r²SCAN+rVV10 run on As4BiCd4Na(11-1) in P2/m, monoclinic finished: surface energy σ = 0.50 J m⁻²